Computed values

Experimentally, SiO2 (amorphous) has an electron mass of 0.5 m_e (film, tunnelling effective mass, thermally grown thin oxide, Fowler-Nordheim tunnelling). r2SCAN meta-GGA predicts that β-quartz silica (+2% isotropic strain within the (10-10) plane) has a conduction-band effective mass of 0.52 m0. GLLB-SC gives tetragonal O2SnZn [P4mm, tetragonal] (3 GPa) a conduction-band effective mass of 0.48 m0. As measured, unstrained WO3 (P21/c) has an electron mass of 0.9 m_e (298 K, approximate value). r2SCAN meta-GGA gives tetragonal tungsten trioxide [P4/nmm, tetragonal] ((001) in-plane biaxial strain of -3%, no out-of-plane cell relaxation) (remark: doubtful) a conduction-band effective mass of 0.28 m0. DFT (PBEsol) gives orthorhombic ordered Mg0.4Cd0.6O [Imm2, orthorhombic] (constrained to the Mg2Zn3O5 lattice) a conduction-band effective mass of 0.21 m0. DFT (PBEsol) predicts that gamma-dicalcium silicate [Pnma, orthorhombic] has a conduction-band effective mass of 0.54 m0. In the lab, Si3N4 (amorphous) shows an electron mass of 0.5 m_e (film, approximate value). DFT (PBEsol) predicts that beta-silicon nitride (+1% isotropic strain within the (10-10) plane) has a conduction-band effective mass of 0.50 m0. DFT (PBEsol) gives Ta3VO10 [Pm] (+1.6% biaxial strain in the (001) plane) (remark: doubtful) a conduction-band effective mass of 3.05 m0. DFT (PBE) gives LaScSi2O7 [C2] (+2.4% biaxial strain in the (010) plane) a conduction-band effective mass of 2.72 m0. DFT (PBEsol) predicts that γ-HMnO2 [P2_1/c, monoclinic] ([100], [010] shear strain component = +0.75%) has a conduction-band effective mass of 1.52 m0. r²SCAN+D3(BJ) gives trigonal S4Se4Sn3Ti [P-3m1, trigonal] a conduction-band effective mass of 0.55 m0. DFT (PBEsol) predicts that trigonal Al2InN6Sc3 [P31m, trigonal] has a conduction-band effective mass of 0.30 m0. SCAN gives K2NaGaAs2 [Ibam] (-3% biaxial strain in the (001) plane) (remark: doubtful) a conduction-band effective mass of 0.16 m0. DFT (PBEsol) gives SnSi7C8 [Pm] (+6.75% shear strain between [010] and [001]) a conduction-band effective mass of 0.35 m0. revPBE+D3(BJ) gives AgBiSeTe [R3m] (+2.4% biaxial strain in the (11-20) plane) (remark: doubtful: the k-points may have missed a band edge, or a crossing of bands) a conduction-band effective mass of 0.40 m0. r2SCAN meta-GGA gives CdZn2S3 [P3m1] (-3.6% uniaxial strain along [1-100]) a conduction-band effective mass of 0.19 m0. DFT (PBE) gives orthorhombic bismuth tungstate [Cmce, orthorhombic] (uniaxial [001] strain of +2%) a conduction-band effective mass of 0.31 m0. r2SCAN meta-GGA predicts that tetragonal ordered Ge2.5Si0.5N4 [I-4, tetragonal] (-1% isotropic strain within the (001) plane) has a conduction-band effective mass of 0.27 m0. PBE+SOC predicts that a sheet of CdZnF4 (+3.6% uniaxial strain along a shortest lattice vector, other dimensions held) has a conduction-band effective mass of 0.55 m0. DFT (PBE) predicts that TiWO5 [Pmn21] (+1.5% biaxial strain in the (100) plane) has a conduction-band effective mass of 0.81 m0. DFT (PBEsol) gives PbCdSSe [P3m1] (-0.5% uniaxial strain along [11-20]) (remark: doubtful) a conduction-band effective mass of 0.27 m0. DFT (PBEsol) gives orthorhombic AgSTeY [Pmm2, orthorhombic] (remark: doubtful: the gap is so narrow that the bands may be inverted) a conduction-band effective mass of 0.42 m0. mBJ gives TaSbO5 [P1] (P1 order with 67% unlike pairs) a conduction-band effective mass of 0.59 m0. AM05 gives monoclinic ordered Si0.75Ge0.25O2 [C2, monoclinic] a conduction-band effective mass of 0.61 m0. r2SCAN meta-GGA gives cubic Li2NbO6Ta [Fm-3m, cubic] (2.5 GPa) (remark: doubtful) a conduction-band effective mass of 0.42 m0. LDA (VWN) predicts that sulvanite Cu3NbS4 [P-43m] (+2% uniaxial strain along [001]) has a conduction-band effective mass of 1.15 m0. DFT (PBE) gives matlockite ClFPb a conduction-band effective mass of 0.46 m0. DFT (PBEsol) predicts that cubic potassium hexachlorostannate [Fm-3m, cubic] has a conduction-band effective mass of 0.44 m0. r²SCAN+rVV10 predicts that monoclinic AlAs2Ga2P [Pm, monoclinic] (remark: doubtful) has a conduction-band effective mass of 0.20 m0. vdW-DF-cx predicts that monoclinic LaO8Ta2Y [P2, monoclinic] has a conduction-band effective mass of 1.76 m0. r2SCAN meta-GGA predicts that HfTiN2Cl2 [Pmm2] (remark: doubtful) has a conduction-band effective mass of 0.52 m0. DFT (PBEsol) predicts that monoclinic GeO6Si2 [C2, monoclinic] (uniaxial [001] strain of +1.2%) has a conduction-band effective mass of 0.52 m0. DFT (PBE) gives tetragonal CuMnRbS2 [I-4m2, tetragonal] (-1.5% isotropic strain within the (001) plane) a conduction-band effective mass of 1.70 m0.